When CN3ScTa2Ti (No. 156) is calculated with r²SCAN, the volume is 11 Å³/atom.
When CeO6PtSr2 (No. 12) is calculated with r²SCAN, the volume is 14 Å³/atom.
We ran GGA-PBE on Co2Ga4Li (No. 139) and found that its net magnetic moment is 0.0 μB/atom.
When BiClO4Sb2 (No. 123) is calculated with r2SCAN+rVV10, the shear modulus is 41 GPa and the Young's modulus is 106 GPa.
When Bi2CuO5Pb (No. 81) is calculated with r2SCAN+rVV10, the volume is 15 Å³/atom.
When Na2Pd3Si5 (No. 72) is calculated with r²SCAN, the volume is 17 Å³/atom.
We ran r²SCAN on F6NpRb2 (No. 63) and found that its volume is 17 Å³/atom.
Experiment gives Cl3Fe (R-3) a density of 2.9 g/cm³ (given as specific gravity). When Cl3Fe (No. 167) is calculated with r2SCAN+U+rVV10, the density is 3.19 g/cm³ and the energy above competing phases is 67 meV/atom.
We ran r2SCAN+rVV10 on Tl2C2O4 (P21/c) and found that its formation energy is -1.2 eV/atom.
We ran r²SCAN on F3Ir (No. 167) (ISPIN = 1) and found that its shear modulus is 30 GPa and its Young's modulus is 78 GPa.
When O3TlY (No. 148) is calculated with r²SCAN, the formation energy is -2.3 eV/atom.
When Y2AlCrO6 (P21/c) is calculated with a test of r2SCAN+U's magnetic order (no splitting calculated), the mean altermagnetic splitting in HSE06 is 0.000 eV.
We ran r2SCAN+U on Tl2Fe2O5 (P4/mmm) and found that its net magnetic moment is 0.0 μB/atom.
We ran r²SCAN on LaPtSi (P-6m2) and found that its net magnetic moment is 0.0 μB/atom.
We ran r2SCAN+U+rVV10 on Cl4W (No. 2) and found that its volume is 25 Å³/atom.
When RaThF6 (R-3) is calculated with r2SCAN+rVV10, the formation energy is -4.3 eV/atom.